First-principles data

anion-site P-doped (4.17%) layered hexagonal Al<sub>0.67</sub>Sc<sub>0.33</sub>N, constrained flat, zero stress, one Al<sub>32</sub>Sc<sub>16</sub>P<sub>2</sub>N<sub>46</sub> special quasirandom structure (SQS) by r²SCAN+rVV10 (remark: not checked against measurements) => energy relative to the wurtzite-type (B4) structure 148.7 meV per formula unit
layered hexagonal ZnO with In donors on 12.5% of the cation sublattice and compensating metal-site vacancies on 6.25% of it, flat layers imposed, zero stress, one Zn<sub>39</sub>In<sub>6</sub>O<sub>48</sub> special quasirandom structure (SQS) by HSE06 on r²SCAN+rVV10 geometries (remark: not checked against measurements) => energy relative to the wurtzite-type (B4) structure 70.4 meV per formula unit